First-principles data

With DFT (r2SCAN), we obtain for SrBiO₃ in C2/m an elastic constant (C44) of 60.8 GPa, an elastic constant (C55) of 60.0 GPa, an elastic constant (C66) of 30.9 GPa, an elastic constant (C15) of 5.0 GPa, an elastic constant (C25) of -13.1 GPa and an elastic constant (C35) of -19.6 GPa.
With r2SCAN+rVV10, we obtain for C26H28CoN4O12 in P-1 an elastic constant (C24) of 8.4 GPa, an elastic constant (C25) of -4.7 GPa, an elastic constant (C26) of -0.7 GPa, an elastic constant (C34) of 14.9 GPa, an elastic constant (C35) of 4.5 GPa and an elastic constant (C36) of -1.3 GPa.
With DFT (r2SCAN), we obtain for PrSn3 in Pm-3m an elastic constant (C11) of 75.6 GPa, an elastic constant (C12) of 52.9 GPa and an elastic constant (C44) of 30.8 GPa.
With DFT (r2SCAN), we obtain for Pd₄As₃Se₅ in R3 an elastic constant (C15) of -0.6 GPa.
With DFT (r2SCAN), we obtain for Mg2SiO4 in Cmc21 an elastic constant (C44) of 146 GPa, an elastic constant (C55) of 69.3 GPa and an elastic constant (C66) of 44.3 GPa.
Calculations on Sm₂Ta₂O₇Cl₂ in C2/m with DFT (r2SCAN) yield an elastic constant (C11) of 191 GPa, an elastic constant (C12) of 66.5 GPa, an elastic constant (C13) of 116 GPa, an elastic constant (C22) of 342 GPa, an elastic constant (C23) of 97.7 GPa and an elastic constant (C33) of 255 GPa.
With r2SCAN+rVV10, we obtain for Sc2HfTe4 in C2/m an elastic constant (C11) of 131 GPa, an elastic constant (C12) of 44.5 GPa, an elastic constant (C13) of 20.7 GPa, an elastic constant (C22) of 91.0 GPa, an elastic constant (C23) of 28.9 GPa and an elastic constant (C33) of 107 GPa.
Calculations on Mg₁₀PtBi₄ in I4/m with r2SCAN+rVV10 yield an elastic constant (C16) of -2.4 GPa.
With DFT (r2SCAN), we obtain for VMnGa in I4mm an elastic constant (C11) of 158 GPa, an elastic constant (C12) of 83.1 GPa, an elastic constant (C13) of 59.9 GPa, an elastic constant (C33) of 220 GPa, an elastic constant (C44) of 91.4 GPa and an elastic constant (C66) of 122 GPa.
Calculations on K₃LiSiO₄ in P2₁/c with DFT (r2SCAN) yield an elastic constant (C46) of -3.8 GPa.
With r2SCAN+rVV10, we obtain for EuIn2As2 in P63/mmc an elastic constant (C11) of 100 GPa, an elastic constant (C12) of 31.4 GPa, an elastic constant (C13) of 33.1 GPa, an elastic constant (C33) of 90.7 GPa and an elastic constant (C44) of 30.5 GPa.
With DFT (r2SCAN), we obtain for Sc₂PtCu in Fm-3m an elastic constant (C11) of 172 GPa, an elastic constant (C12) of 101 GPa and an elastic constant (C44) of 54.2 GPa.
With DFT (r2SCAN), we obtain for Ba₂WMoO₈ in I-4 an elastic constant (C11) of 98.3 GPa, an elastic constant (C12) of 56.8 GPa, an elastic constant (C13) of 44.8 GPa, an elastic constant (C33) of 85.9 GPa, an elastic constant (C44) of 28.5 GPa and an elastic constant (C66) of 34.9 GPa.
Calculations on Mn₃Zn₁₁ in Immm with DFT (r2SCAN) yield an elastic constant (C11) of 158 GPa, an elastic constant (C12) of 63.3 GPa, an elastic constant (C13) of 49.9 GPa, an elastic constant (C22) of 135 GPa, an elastic constant (C23) of 50.8 GPa and an elastic constant (C33) of 174 GPa.
With DFT (r2SCAN), we obtain for Ca₂UO₅ in P2₁/c an elastic constant (C44) of 39.5 GPa, an elastic constant (C55) of 31.1 GPa, an elastic constant (C66) of 16.4 GPa, an elastic constant (C15) of 2.8 GPa, an elastic constant (C25) of -9.6 GPa and an elastic constant (C35) of 1.9 GPa.
Calculations on orthorhombic Tb₂TiO₅ with DFT (r2SCAN) yield an elastic constant (C44) of 100 GPa, an elastic constant (C55) of 60.5 GPa and an elastic constant (C66) of 73.8 GPa.
With DFT (r2SCAN), we obtain for Nb₃Te₄ in C2/m an elastic constant (C11) of 123 GPa, an elastic constant (C12) of 36.1 GPa, an elastic constant (C13) of 31.7 GPa, an elastic constant (C22) of 119 GPa, an elastic constant (C23) of 44.8 GPa and an elastic constant (C33) of 160 GPa.
With DFT (r2SCAN), we obtain for ScTiNb in P4/nmm an elastic constant (C11) of 149 GPa, an elastic constant (C12) of 44.8 GPa, an elastic constant (C13) of 70.7 GPa, an elastic constant (C33) of 113 GPa, an elastic constant (C44) of 38.6 GPa and an elastic constant (C66) of 45.0 GPa.
Calculations on Sr₄P₂Te in Fd-3m with r2SCAN+rVV10 yield an elastic constant (C11) of 35.1 GPa, an elastic constant (C12) of 31.5 GPa and an elastic constant (C44) of 12.1 GPa.
Calculations on ZnIn₂CrO₆ in P1 with r2SCAN+U yield an elastic constant (C44) of 62.8 GPa, an elastic constant (C55) of 46.3 GPa, an elastic constant (C66) of 74.0 GPa, an elastic constant (C14) of 7.5 GPa, an elastic constant (C15) of -5.2 GPa and an elastic constant (C16) of -12.3 GPa.
Calculations on Ti₂P in Pnma with DFT (r2SCAN) yield an elastic constant (C11) of 287 GPa, an elastic constant (C12) of 119 GPa, an elastic constant (C13) of 75.2 GPa, an elastic constant (C22) of 257 GPa, an elastic constant (C23) of 105 GPa and an elastic constant (C33) of 321 GPa.
Calculations on CaMoF5 in P21/c with r2SCAN+U yield an elastic constant (C44) of 26.7 GPa, an elastic constant (C55) of 19.4 GPa, an elastic constant (C66) of 64.8 GPa, an elastic constant (C15) of 5.4 GPa, an elastic constant (C25) of 11.1 GPa and an elastic constant (C35) of -11.5 GPa.
With DFT (r2SCAN), we obtain for BaCaNi₃Ge₂ in Pmma an elastic constant (C11) of 92.0 GPa, an elastic constant (C12) of 56.2 GPa, an elastic constant (C13) of 52.1 GPa, an elastic constant (C22) of 156 GPa, an elastic constant (C23) of 32.7 GPa and an elastic constant (C33) of 75.0 GPa.
With DFT (r2SCAN), we obtain for Ru2CrSb in Fm-3m an elastic constant (C11) of 295 GPa, an elastic constant (C12) of 176 GPa and an elastic constant (C44) of 137 GPa.